* tetragonal Ge1 Mg4 Se5 in I4/m: HSE06 computed bandgap energy 1.51 eV